According to r²SCAN+rVV10, the band of the Hf-N stretch of NH2 bonded to Hf (mixed with the rock of CH3 bonded to N; 2 modes per cell) at the reacting site before the step N-Hf(NH2)(NMe2)2* + NH3 → N-Hf(NH2)2(NMe2)* + HNMe2 (earlier: Hf(NMe2)4 binds at N-H and loses NMe2 as HNMe2, then NH3 replaces the grafted group's NMe2 with NH2, releasing HNMe2) on (0001) surface of β-Si3N4 bearing 6.0 NH2 and 6.0 NH per square nanometer (supercell cross-section 1.5 nm²) (remark: such values missed their lab check in r2SCAN+rVV10; less sure, as it couples to atoms that were held) has a lowest harmonic frequency in the band of 514 cm^-1, a max. harmonic freq. in the band of 533 cm^-1, a harmonic IR band position for out-of-plane polarization of 533 cm^-1 and a harmonic wavenumber for an electric field parallel to the surface of 519 cm^-1.
According to r²SCAN+rVV10, the band of the antisymmetric C-H stretch of CH3 bonded to O (6 modes per cell) at the reacting site after the step Si-H* + Hf(OMe)4 → Si-Hf(OMe)3* + MeOH on Si(100)-(2×1), with one H on each dimer atom (1.2 nm² cell) (remark: the product may have lower forms) has a lowest harmonic frequency in the band of 3051 cm^-1 and a max. harmonic freq. in the band of 3067 cm^-1.